Mn3Co4Al in Cmmm, +2.25% biaxial strain in the (001) plane by MACE-MPA-0 (machine-learned potential) => elastic strain energy 10.07 meV per atom, mean biaxial stress (tension positive) 6.039 GPa
tetragonal ordered CdSe0.5Te0.5 in P-4m2, tetragonal, +3% uniaxial strain along [100], other dimensions held by Stillinger-Weber (force field) => elastic strain energy 6.809 meV per atom, axial stress under uniaxial loading (tensile positive) 2.328 GPa
rhombohedral ordered BeZnS0.5Te1.5 in R3m, rhombohedral, +2.25% shear strain between [11-20] and [0001] by LDA => elastic strain energy 1.075 meV per atom, stress in shear 0.695 GPa
monoclinic MgBeMn2Te4 in Cm, monoclinic, +4.5% uniaxial strain along [010], other dimensions held by SevenNet-l3i5 (machine-learned potential) (remark: doubtful) => elastic strain energy 10.12 meV per atom, axial stress under uniaxial loading (tensile positive) 2.313 GPa
monoclinic Ga3In3P2Sb4 in Cm, monoclinic, +3% biaxial strain in the (001) plane by r²SCAN => elastic strain energy 17.17 meV per atom, mean biaxial stress (tension positive) 3.053 GPa
monoclinic dicesium uranyl tetrachloride in C2/m, monoclinic, +0.75% biaxial strain in the (001) plane by SevenNet-0+D3(BJ) (machine-learned potential) => elastic strain energy 0.227 meV per atom, mean biaxial stress (tension positive) 0.159 GPa
tetragonal Fe4Ni3 in I4/mmm, tetragonal, -1.2% uniaxial strain along [001] by EAM (force field) (remark: doubtful: it relaxed to a cell whose proportions differ from the given one's by over 8%) => elastic strain energy 0.302 meV per atom, axial stress under uniaxial loading (tensile positive) -0.682 GPa
Pb4SnSTe4 in I4/mmm, -0.8% uniaxial strain along [001] by PBEsol => elastic strain energy 0.848 meV per atom, axial stress under uniaxial loading (tensile positive) -1.068 GPa